With ωB97X-D3(BJ), we obtain for gas-phase SiH₂Cl₂ activation by Ir(acac)(cod) leading to the oxidative addition product IrH(SiHCl₂)(acac)(cod) (acac: acetylacetonate, cod: 1,5-cyclooctadiene) a Hirshfeld charge at the Ir center of the product of 0.17 e.
Calculations on the gas-phase oxidative addition of CH₃OH to the iridium complex Ir(hfac)(CO), yielding IrH(CH₃O)(hfac)(CO) (hfac: hexafluoroacetylacetonate) with ωB97X-D3(BJ) yield a Hirshfeld charge at the Ir center of the product of 0.32 e.